SnPb<sub>3</sub>Se<sub>2</sub>Te<sub>2</sub> [Fmm2] | DFT (LDA) | lowest optical-branch frequency at the BZ center (negative for an imaginary mode): -25.70 1/cm
In<sub>3</sub>NAsSb [P3m1], uniaxial strain ∥ [1-100]: +0.5% | HSE12 | density of electronic states g(E) within roughly 0.2 eV on either side of the Fermi level: 0.133 states/eV per atom
ordered Mg<sub>0.25</sub>Hg<sub>0.25</sub>Zn<sub>0.5</sub>S [R3m], ε<sub>biax</sub> = +1.2% in the (0001) plane | PET-MAD-S 1.6+D3(BJ) (machine-learned potential) | energy relative to the unstrained structure: 2.185 meV per atom | half-trace of the in-plane stress tensor (compression negative): 1.335 GPa
ZrSn<sub>2</sub>S<sub>5</sub>Se [P3m1], ε<sub>biax</sub> = -0.8% in the (0001) plane | HSE06+D3(BJ) | volume: 21.8 Å³/atom
ordered ScMoSn<sub>0.75</sub>Ge<sub>0.25</sub> [I4mm], same cell size and shape as Sc<sub>4</sub>Nb<sub>4</sub>Sn<sub>3</sub>Ge | DFT (r2SCAN) | density of electronic states g(E) within roughly 0.4 eV on either side of the Fermi level: 0.820 states/eV per atom
TiZrGe [Pmm2] | HISS | density of electronic states g(E) within roughly 0.2 eV on either side of the Fermi level: 0.545 states/eV per atom
ZrNbSe<sub>4</sub> [P2/m] | rVV10 | density of electronic states g(E) within roughly 0.2 eV on either side of the Fermi level: 0.481 states/eV per atom | shear modulus (VRH average): 25.83 GPa | Hill Young's modulus E<sub>H</sub>: 63.71 GPa | polycrystalline Poisson's ratio ν (Hill average): 0.233
ferroelectric orthorhombic hafnium oxide, ε<sub>biax</sub> = -3% in the (001) plane | PET-OMAD-S (machine-learned potential) | average lattice thermal conductivity at room temperature: 13.11 W/mK | directionally averaged lattice thermal conductivity at room temperature without isotope scattering: 13.16 W/mK [observed: unstrained HfO2 (phase not stated): thermal conductivity = 1.14 W/(m K) (298 to 698 K)]
ZrIrAgIn [F-43m] | hybrid DFT (HSE06) | computed VBM–CBM gap: 0.00 eV
Pt<sub>3</sub>In [Cmmm] | DFT (r2SCAN) | ΔH<sub>f</sub>: -0.35 eV/atom
CaBO<sub>3</sub> [P1] | MACE-MPA-0 (machine-learned potential) | ΔH<sub>f</sub>: -2.57 eV/atom
ScTi<sub>2</sub>InC [P4/mmm] | DFT-PBEsol | volume: 15.8 Å³/atom
ScTiZr<sub>6</sub>Cu<sub>4</sub> [I4mm] | hybrid DFT (HSE06) | volume: 18.9 Å³/atom
In<sub>5</sub>AlP<sub>6</sub> [Pmm2], same cell size and shape as In<sub>5</sub>AlAs<sub>6</sub> | hybrid DFT (HSE06) | computed VBM–CBM gap: 1.07 eV
BaIn<sub>2</sub>O<sub>4</sub> [I4<sub>1</sub>/amd] | rev-vdW-DF2 (remark: doubtful) | reciprocal of the direction-averaged inverse hole effective mass: 4.194 m0
Cu<sub>3</sub>AsSe<sub>3</sub>S [R3m], at 4 GPa | PET-MAD-S 1.6 (machine-learned potential) | lowest optical-branch frequency at the BZ center (negative for an imaginary mode): 62.85 1/cm
Mg3Y2Sc [P4/mmm] | DFT (LDA) | density of electronic states g(E) within roughly 0.2 eV on either side of the Fermi level: 1.278 states/eV per atom
PbSn2ZnSeS3 [Cm] | DFT (r2SCAN) | mean nearest-neighbor distance d<sub>NN</sub>(S): 2.406 Å | mean nearest-neighbor distance d<sub>NN</sub>(Se): 2.515 Å
RbAgS [P6<sub>3</sub>/mmc] | hybrid DFT (HSE06) | computed direct band gap: 1.343 eV
Ag<sub>2</sub>ZrCl<sub>6</sub> [R-3] | r²SCAN+rVV10 | reciprocal of the direction-averaged inverse hole effective mass: 2.184 m0
SrCAs<sub>2</sub> [R-3m] | PET-OMAD-S (machine-learned potential) | volume: 33.3 Å³/atom
Si<sub>5</sub>C [I-4m2], ε<sub>biax</sub> = +2.25% in the (001) plane | OFR2 | volume: 16.9 Å³/atom
Y<sub>6</sub>Ge<sub>3</sub>Se<sub>2</sub>S [C2/m], ε<sub>biax</sub> = +1.5% in the (001) plane | DFT (r2SCAN) | density of electronic states g(E) within roughly 0.4 eV on either side of the Fermi level: 0.197 states/eV per atom | energy relative to the unstrained structure: 4.590 meV per atom | half-trace of the in-plane stress tensor (compression negative): 2.009 GPa
VSnO<sub>4</sub> [Cmmm] | AM05 | maximum site-projected spin moment: 0.989 μB